First-principles data

Mg2CuAlSe4 (I-42m) was studied in PET-OMAD-S (machine-learned potential), where its formation energy per atom equals -0.89 eV atom⁻¹.

Within HSE, B3GaN4 (#6) is found to have a formation energy per atom of -0.76 eV atom⁻¹.

Cd2Hg2SSe3 (#5) was studied in WC (remark: doubtful: it includes the strain energy of another functional's geometry), where its formation energy per atom equals -0.39 eV atom⁻¹.

AlB2 (P6/mmm) was studied in optB86b-vdW, where its formation energy per atom equals -0.06 eV atom⁻¹. In the lab, it shows a formation enthalpy of -16 kcal/mol (298 K).

Within r²SCAN, As4Ga3In4Sb3 (#160) is found to have a formation energy per atom of -0.28 eV atom⁻¹.

Within LAK, Ca2MgSe3 (#71) is found to have a formation energy per atom of -1.89 eV atom⁻¹.

Al3AsGa5Sb7 (#6) was studied in HSE, where its formation energy per atom equals -0.28 eV atom⁻¹.

Within rev-vdW-DF2, ZrTi2S2Se4 (C2) (remark: doubtful: it includes the strain energy of another functional's geometry) is found to have a formation energy per atom of -1.31 eV atom⁻¹.

Within LAK, BaF6Fr2Sr (#225) (remark: doubtful: it includes the strain energy of another functional's geometry) is found to have a formation energy per atom of -3.67 eV atom⁻¹.

AsCaN4P (#9) was studied in PET-MAD-S 1.6 (machine-learned potential), where its formation energy per atom equals -0.57 eV atom⁻¹.

AgCl2K (#166) was studied in LDA, where its formation energy per atom equals -1.21 eV atom⁻¹.

zinc-blende GaSb (F-43m) was studied in r²SCAN, where its formation energy per atom equals -0.23 eV atom⁻¹. Experimentally, GaSb (F-43m) has a formation enthalpy of -43.9 kJ/mol (298 K).

Within r²SCAN, Al5As7In2 (#160) is found to have a formation energy per atom of -0.54 eV atom⁻¹.

Within GGA-PBEsol, Ba2SrGa2 (P-3m1) is found to have a formation energy per atom of -0.27 eV atom⁻¹.

Within HSE, S5SnZn4 (#44) is found to have a formation energy per atom of -0.76 eV atom⁻¹.

Within HSE, Au3TaSeTe3 (R3m) is found to have a formation energy per atom of -0.35 eV atom⁻¹.

Al2BaGaInSr (#44) was studied in HSE, where its formation energy per atom equals -0.40 eV atom⁻¹.

half-Heusler MgNiSb (#216) was studied in RPA@r2SCAN, where its formation energy per atom equals -0.45 eV atom⁻¹.

BaGa4La (#191) was studied in rev-vdW-DF2, where its formation energy per atom equals -0.62 eV atom⁻¹.

Within HSE, La2Rh2Sb (#71) (remark: doubtful: it includes the strain energy of another functional's geometry) is found to have a formation energy per atom of -1.10 eV atom⁻¹.

NiV4 (#12) was studied in LDA (remark: doubtful: it includes the strain energy of another functional's geometry), where its formation energy per atom equals -0.06 eV atom⁻¹.

Al6As2PSb3 (#156) was studied in SCAN+rVV10, where its formation energy per atom equals -0.34 eV atom⁻¹.

Within vdW-DF2, NaIrSSe (R3m) is found to have a formation energy per atom of -0.52 eV atom⁻¹.

Within MS-PBEl, LaSiZn (#194) is found to have a formation energy per atom of -0.63 eV atom⁻¹.

InPdPtTi (#216) was studied in AM05, where its formation energy per atom equals -0.65 eV atom⁻¹.

Within rVV10, BiBrCa4Te2 (#139) is found to have a formation energy per atom of -1.54 eV atom⁻¹.

Within GGA-PBEsol, Be3Cd3Se5Te (#156) is found to have a formation energy per atom of -0.52 eV atom⁻¹.

Within r2SCAN+SOC, Al3Nb2Pt (#65) is found to have a formation energy per atom of -0.62 eV atom⁻¹.

Li2Bi2O2SSe (P4mm) was studied in r2SCAN+rVV10, where its formation energy per atom equals -1.26 eV atom⁻¹.

KORb (#216) was studied in GGA-PBEsol, where its formation energy per atom equals -1.03 eV atom⁻¹.

Within optB86b-vdW, Zr2SbS (R3m) is found to have a formation energy per atom of -1.20 eV atom⁻¹.

CuNbRh (#107) was studied in AM05 (remark: doubtful: it includes the strain energy of another functional's geometry), where its formation energy per atom equals -0.22 eV atom⁻¹.